Calculated properties

rev-vdW-DF2 run on Cu2VTe3 [P21/m] finished: near-Fermi-level density of states (DOS, window half-width ≈ 0.4 eV) = 0.530 states/eV per atom, electron spin polarization in an energy window around EF = 70.12 %, largest local spin magnetic moment μ_spin = 1.386 μB
PBEsol+DMFT run on Br₆Cs₂Nb [#12] finished: maximum PM-phase persistent d-shell moment = 0.951 μB, maximum equal-time d-shell moment = 1.665 μB
BEEF-vdW run on Cs₂SiZn [#63] finished: reciprocal of the direction-averaged inverse hole effective mass = 0.689 m0
r²SCAN run on Ag₄S₃ [#141] finished: crystal density = 5.174 g/cm³, mean nearest-neighbour distance = 2.385 Å, cell length a = 7.265 Å, unit-cell parameter c = 12.83 Å, avg. 1NN shell distance (Ag site) = 2.424 Å
r²SCAN run on FeNi₅ [#189] finished: near-Fermi-level density of states (DOS, window half-width ≈ 0.2 eV) = 0.910 states/eV per atom, electron spin polarization in an energy window around EF = -68.65 %, largest local spin magnetic moment μ_spin = 3.046 μB
r²SCAN run on Ba₄O₇SSn₂ [#12] finished: atomic volume = 18.3 Å^3/atom
r²SCAN run on ordered Cs₂Mg₀.₅Cd₀.₅Si [#12] finished: atomic volume = 41.6 Å^3/atom
rVV10 run on C₄N₅S₃ [#2], at 1 gigapascals finished: near-Fermi-level density of states (DOS, window half-width ≈ 0.4 eV) = 0.174 states/eV per atom
PBEsol run on Fe₅Ga₂Si [#139] finished: near-Fermi-level density of states (DOS, window half-width ≈ 0.2 eV) = 0.720 states/eV per atom, electron spin polarization in an energy window around EF = 51.53 %, largest local spin magnetic moment μ_spin = 2.126 μB, spin-orbit-induced magnetic anisotropy energy (positive for an easy axis) = 0.034 meV/atom, magnetocrystalline anisotropy energy density (positive for an easy axis) = 0.497 MJ/m³, mL (most magnetic element) = 0.003 μB
DD-r2SCANH run on Br₄Fr₃K [#65], uniaxial strain ∥ [010]: -1.5% finished: calculated Eg (direct) = 6.694 eV
B1WC run on O₂Se [#19], +2.4% shear, axes [100] and [001] finished: calculated E_gap = 4.69 eV
HSE06 run on Nb₁₁Ti [#65] finished: calculated E_gap = 0.00 eV